Formula & Space group & System & Method & Remark & Highest optical phonon frequency at Γ [cm^-1] \\
\hline
Ba2H3NO6 & P-62m & - & PBE & without LO-TO splitting & 3693 \\
tetragonal TiWO5 & I4mm & - & PBE & without LO-TO splitting & 999 \\
TaNbC2 & R-3m & +2.25% uniaxial strain along [0001], other dimensions held & MACE-MPA-0 (machine-learned potential) & without LO-TO splitting & 639 \\
AuCo4Al5 & Cm & - & EAM (force field) & doubtful: it relaxed to a cell whose proportions differ from the given one's by over 8%; without LO-TO splitting & 332 \\